Sn8As6SeS (space group Immm) | optPBE-vdW (remark: doubtful: it includes the strain energy of another functional's geometry) | formation energy referenced to the Cmmm phases of Sn4As3S and Sn4As3Se: 0.853 meV per atom